Computed values

trigonal Mg2EuAs2 (P-3m1), -0.5% equibiaxial strain in (0001) / PBEsol+D3(BJ)+U / maximum spin magnetic moment on a single atom 6.733 μ_B / strain energy per atom 0.498 meV atom⁻¹ / average in-plane stress (tensile positive) -0.650 GPa
AgCoSeS (Cm, #8) / PBEsol / shear modulus (VRH average) 24.23 GPa / Hill-averaged Young's modulus 67.01 GPa / maximum zone-centre phonon frequency ω<sub>max</sub> of the modelled cell 387.4 1/cm / Voigt-Reuss-Hill Poisson ratio ν<sub>VRH</sub> 0.383 / speed of sound (longitudinal, polycrystalline) 4.450 km/s / aggregate shear-wave velocity V<sub>S</sub> 1.938 km/s
ZrTiCo2Cu2In2 (P-4m2), +0.8% biaxial strain in the (110) plane / PET-MAD-S 1.6 (machine-learned potential) / strain energy per atom 0.873 meV atom⁻¹ / average in-plane stress (tensile positive) 1.137 GPa
barium nitride hydride (P-3m1, #164) / r²SCAN / unit cell dimension a 3.913 Å / cell parameter along the c axis 6.933 Å / ρ 5.232 g/cm3 / average nearest-neighbor distance ⟨d<sub>NN</sub>⟩ 2.790 Å
Zn<sub>5</sub>CdTe<sub>6</sub> (P31m, #157) / r²SCAN / electron effective mass 0.11 m_e
Cu4SnSiS6 (Cm) / SCAN (remark: doubtful: it includes the strain energy of another functional's geometry) / ΔH<sub>f</sub> -0.5 eV/atom
BaNa<sub>2</sub>HfSe<sub>3</sub>S (Cm, #8) / PBEsol (remark: without LO-TO splitting) / highest-frequency Γ mode without LO–TO splitting 353 1/cm
Bi<sub>3</sub>SbTe<sub>4</sub>S<sub>2</sub> (Pm, #6) / HSE06+D3(BJ) / electron effective mass 0.09 m_e